Calculated properties

Calculations on AgCdInS3 (Cm) with derived from AMSET without the carriers' screening of phonons (r2SCAN's bands fitted to HSE06's, with spin-orbit coupling), and from the phonons' Boltzmann equation (r2SCAN+rVV10) yield a peak figure of merit with holes at 600 K for the lattice scaled from 300 K of 0.68.
With r2SCAN, we obtain for DyFe₂Al (P3̄m1) a density of 7.49 g/cm³, an energy above competing phases of 60 meV/atom and a states at Fermi level of 0.54 per eV per atom.
With HSE06, we obtain for LiNd₆O₄(BO₃)₃F₂ (C2/c) (remark: 4f levels left out) a calculated least direct gap of 6.04 eV and a calculated band gap with spin-orbit coupling of 5.97 eV.
With DD-r2SCANH with spin-orbit coupling, we obtain for LaBiF₆ (Amm2) an excess of the least direct gap over the band gap by DD-r2SCANH of 0.02 eV.